First-principles data

Q: What does r²SCAN give for Pd on Si's site in NbSi2 (P6222)?
A: The Bader charge on Pd is -0.81 e, the μ(Pd) is 0 μB, the trace of the relaxation volume tensor is 5.1 Å^3, the shortest Pd-Si interatomic distance is 2.53 Å and the shortest Pd-Nb interatomic distance is 2.71 Å.

Task: estimate the r²SCAN+rVV10//rev-vdW-DF2 result for Ni(CH2CHCH2)Cp adsorbed on Ni/Si-terminated NiSi(111) precovered with 3.5 CH3 per nm² (in-plane cell area 1.16 nm²) (remark: the same calculation in rev-vdW-DF2 missed its lab check on clean surfaces).
Answer: formation energy w.r.t. Ni(CH2CHCH2)(C5H5)(g) -1.32 eV and adsorption energy penalty vs. the clean surface (positive = weaker binding) 0.83 eV